Calculated properties

| formula | space group | case | functional | remark | result | experiment |
|---|---|---|---|---|---|---|
| PdCaO3 | P6_3mc | - | SevenNet-0 (machine-learned potential) | - | atomic volume 13.8 Å³ per atom | - |
| SnTe | Pnma | -3% biaxial strain in (100), no Poisson relaxation | r2SCAN+rVV10 | - | lowest zone-centre optic mode frequency (negative when imaginary) 21.71 cm⁻¹ | - |
| Sr3Ba3P3I2Cl | Cm | - | PBEsol | - | average high-frequency dielectric constant 5.956; n_avg (long-wavelength limit, mean over directions) 2.441 | - |
| Co2AuLa | R3m | - | PBEsol | - | polycrystalline longitudinal sound velocity 3.805 km/s; vt (polycrystal) 1.818 km/s; Debye temperature from elastic wave velocities 229.2 K | - |
| GaNi2Co | P4/mmm | -3% uniaxial deformation along [001] | r2SCAN | - | average transverse strain 1.264 % | - |
| LiNbTe2 | P63/mmc | - | LAK | - | effective mass of electrons 0.58 mₑ | - |
| Pb2Rb2STe2 | C2/m | - | PBEsol | - | atomic volume 40.2 Å³ per atom | - |
| InBiS4 | P2/c | - | PBEsol | doubtful: the gap is so narrow that the bands may be crossed or inverted | calculated Eg^dir 0.102 eV | - |
| AlN | R3m | - | LDA | - | calculated electronic band gap 3.74 eV | AlN (adamantine, P63mc): band gap 6.2 eV (300 K) |
| SnZrScC | P-3m1 | - | LDA | - | ΔHf -0.83 eV per atom | - |
| TaNbP2 | Pmm2 | +1.5% biaxial strain in the (010) plane | r2SCAN | - | longest Ta–neighbour distance in the first coordination sphere 2.552 Å; lattice strain Δd/d0 of the (010) planes -1.157 % | - |
| Mn3Cd5Se4Te4 | R3m | - | MACE-MPA-0 (machine-learned potential) | not the ground state | elastic stiffness constant C44 10.18 GPa; Poisson's ratio νH in the Hill approximation 0.351; polycrystalline longitudinal sound velocity 3.317 km/s; vt (polycrystal) 1.589 km/s; Debye temperature from elastic wave velocities 167.7 K | - |
| Al3BP3Sb | P3m1 | - | r2SCAN | - | ΔHf -0.20 eV per atom | - |
| Mo3Ni | Pm-3n | - | r2SCAN | without LO-TO splitting | highest Γ-point phonon frequency 286 cm⁻¹ | - |
| Sn4S7Se | Cm | - | r2SCAN+D3(BJ) | - | crystal density 4.573 g/cc; average nearest-neighbour interatomic distance 2.580 Å; unit cell dimension a 24.19 Å; cell length b 3.681 Å; c 6.372 Å; angle β between the conventional lattice vectors a and c 95.04 ° | - |
| Ag2HgSiOTe3 | Cm | - | HSE06 | without LO-TO splitting | highest Γ-point phonon frequency 1005 cm⁻¹ | - |
| BiAl2NaO6 | R3 | - | r2SCAN+D3(BJ)-ATM | - | atomic volume 10.3 Å³ per atom | - |
| CrB-type NiHf | - | - | PET-OMAD-S (machine-learned potential) | - | incompressibility 146 GPa | - |
| ordered HgS0.8Te0.2 | P3m1 | - | PBEsol | - | ΔHf -0.16 eV per atom | - |
| Ag3Ti2 | C2/m | - | r2SCAN | - | ΔHf 0.08 eV per atom | - |
| Ca3SiO5 | P-43m | - | DD-PBE0 | - | calculated electronic band gap 6.30 eV | - |
| ScInAl2N4 | Cm | - | PBEsol | - | effective mass of electrons 0.60 mₑ | - |
| B4N3P | Cm | under biaxial strain of -1.5% in the (001) plane | r2SCAN | - | unit cell dimension a 8.954 Å; cell length b 2.688 Å; c 4.802 Å; crystal density 3.391 g/cc; average nearest-neighbour interatomic distance 1.608 Å; shortest N–neighbor distance in the first coordination shell 1.552 Å | - |
| ScK2SbTe4 | P2/m | - | optB86b-vdW | - | atomic volume 33.7 Å³ per atom | - |